First-principles data

## clean InP (110), reaction As (adatom) + P (top layer) → As (top layer) + P (adatom) (an adatom's exchange into the top layer), 1.47 nm² cell
HSE06-D3(BJ)//r2SCAN+rVV10 results
remark: not checked against measurements
Ea: 0.67 eV
ΔE‡_rev: 0.52 eV